Calculated properties

Compound & Symmetry & System & Theory & Mean nearest-neighbor separation [Å] & Distance between the top and bottom atomic planes of the slab [Å] & Minimum atomic pair distance r$_{min}$ [Å] \\
\hline
GdNi$_{4}$As$_{2}$(100) surface & No. 136 & 14.4 Å thick & PBEsol & 2.411 & 14.06 & 2.246 \\
Ca$_{3}$Au$_{4}$Ge$_{2}$(001) surface & No. 12 & 15.9 Å thick & r2SCAN & 2.699 & 13.53 & 2.454 \\
Nb$_{8}$Fe(001) surface & No. 69 & 13.6 Å thick & r2SCAN & 2.705 & 11.36 & 2.627 \\
Fe$_{3}$Ga$_{2}$(10$\bar{1}$1) surface & No. 166 & 12.5 Å thick & r2SCAN & 2.460 & 12.20 & 2.383 \\
FeCoSi(10$\bar{1}$0) surface & No. 189 & 10.1 Å thick & PBEsol & 2.264 & 8.636 & 2.213 \\
BaNiSnGe$_{2}$(100) surface & No. 107 & 6.9 Å thick & r2SCAN & 2.630 & 4.950 & 2.294 \\
CoPt$_{2}$(001) surface & No. 141 & 22.9 Å thick & r2SCAN & 2.670 & 21.19 & 2.627 \\
ZrTa$_{5}$Mo$_{6}$(001) surface & No. 71 & 13.6 Å thick & r2SCAN & 2.751 & 11.43 & 2.701 \\
Ti4NiBi2 & I4/mcm & (101) surface, 10.8 Å film & r2SCAN & 2.582 & 10.02 & 2.326 \\
Au$_{2}$GaSb(110) surface & No. 122 & 9.6 Å thick & PBEsol & 2.571 & 8.897 & 2.498 \\
PbSnS$_{2}$(10$\bar{1}$0) surface & No. 164 & 8.3 Å thick & r2SCAN & 2.659 & 6.903 & 2.559 \\
WSi$_{2}$C$_{3}$(010) surface & No. 44 & 4.8 Å thick & r2SCAN & 1.817 & 3.370 & 1.756 \\
In4GaAs3Sb2 & Cm & (010) surface, 6.6 Å film & r2SCAN & 2.609 & 5.185 & 2.428 \\
CuGa2Te4 & I-42m & (101) surface, 10.3 Å film & r2SCAN & 2.559 & 9.412 & 2.498 \\
In2SnO5 & Cmcm & (001) surface, 10.5 Å film & HSE06 & 2.046 & 8.513 & 1.945 \\
ScAgZn$_{2}$(110) surface & No. 216 & 9.0 Å thick & r2SCAN & 2.729 & 7.447 & 2.689 \\